DFT results

- an isolated pair of neutral Ba and La atoms, lowest electronic state found, head-on collision, by centre-of-mass energy: scalar-relativistic r2SCAN (remark: not checked against measurements; r2SCAN's free La atom has a configuration that isn't the lowest in CCSD(T)) distance of closest approach (at 1 eV) 2.359 Å, distance of closest approach (at 3 eV) 2.209 Å, distance of closest approach (at 10 eV) 1.966 Å, distance of closest approach (at 30 eV) 1.690 Å, distance of closest approach (at 100 eV) 1.352 Å
- isolated neutral Al–Xe diatomic system, lowest electronic state found, head-on collision, by centre-of-mass energy: scalar-relativistic LDA (remark: not checked against measurements) distance of closest approach (at 1 eV) 2.364 Å, distance of closest approach (at 3 eV) 2.088 Å, distance of closest approach (at 10 eV) 1.753 Å, distance of closest approach (at 30 eV) 1.437 Å, distance of closest approach (at 100 eV) 1.076 Å, distance of closest approach (at 300 eV) 0.799 Å
- isolated neutral Ti–Mo diatomic system, lowest electronic state found, head-on collision, by centre-of-mass energy: scalar-relativistic MP2 (remark: not checked against measurements) distance of closest approach (at 100 eV) 0.998 Å, distance of closest approach (at 300 eV) 0.798 Å, distance of closest approach (at 1000 eV) 0.580 Å, distance of closest approach (at 3000 eV) 0.3991 Å
- isolated neutral Zr–Cd diatomic system, lowest electronic state found, head-on collision, by centre-of-mass energy: scalar-relativistic ωB97M-V (remark: not checked against measurements) distance of closest approach (at 1 eV) 2.375 Å, distance of closest approach (at 3 eV) 2.122 Å, distance of closest approach (at 10 eV) 1.799 Å, distance of closest approach (at 30 eV) 1.493 Å, distance of closest approach (at 100 eV) 1.180 Å, distance of closest approach (at 300 eV) 0.928 Å
- isolated neutral Ca–Sb diatomic system, lowest electronic state found, head-on collision, by centre-of-mass energy: scalar-relativistic PBE0 (remark: not checked against measurements) distance of closest approach (at 1000 eV) 0.605 Å, distance of closest approach (at 3000 eV) 0.4125 Å
- an isolated pair of neutral Ca and Zr atoms, lowest electronic state found, head-on collision, by centre-of-mass energy: scalar-relativistic LDA (remark: not checked against measurements) distance of closest approach (at 1 eV) 1.923 Å, distance of closest approach (at 3 eV) 1.796 Å, distance of closest approach (at 10 eV) 1.582 Å, distance of closest approach (at 30 eV) 1.340 Å, distance of closest approach (at 100 eV) 1.056 Å, distance of closest approach (at 300 eV) 0.810 Å
- an isolated pair of neutral Hf and Os atoms, lowest electronic state found, head-on collision, by centre-of-mass energy: scalar-relativistic LDA (remark: not checked against measurements) distance of closest approach (at 300 eV) 0.973 Å, distance of closest approach (at 1000 eV) 0.755 Å, distance of closest approach (at 3000 eV) 0.576 Å
- isolated neutral O–O atom pair, lowest electronic state found, head-on collision, by centre-of-mass energy: scalar-relativistic ωB97M-V (remark: not checked against measurements) distance of closest approach (at 3000 eV) 0.1376 Å
- isolated neutral Ge–Rb diatomic system, lowest electronic state found, head-on collision, by centre-of-mass energy: scalar-relativistic MP2 (remark: not checked against measurements) distance of closest approach (at 1000 eV) 0.612 Å, distance of closest approach (at 3000 eV) 0.4268 Å
- an isolated pair of neutral Nb and Sn atoms, lowest electronic state found, head-on collision, by centre-of-mass energy: scalar-relativistic r2SCAN (remark: not checked against measurements) distance of closest approach (at 1000 eV) 0.701 Å, distance of closest approach (at 3000 eV) 0.4975 Å
- isolated neutral As–Re diatomic system, lowest electronic state found, head-on collision, by centre-of-mass energy: scalar-relativistic ωB97M-V (remark: not checked against measurements; lacks spin-orbit coupling, which matters here) distance of closest approach (at 1 eV) 1.811 Å, distance of closest approach (at 3 eV) 1.737 Å, distance of closest approach (at 10 eV) 1.596 Å, distance of closest approach (at 30 eV) 1.404 Å, distance of closest approach (at 100 eV) 1.141 Å, distance of closest approach (at 300 eV) 0.902 Å
- isolated neutral Cl–Br diatomic system, lowest electronic state found, head-on collision, by centre-of-mass energy: scalar-relativistic ωB97M-V (remark: not checked against measurements) distance of closest approach (at 1000 eV) 0.526 Å, distance of closest approach (at 3000 eV) 0.3504 Å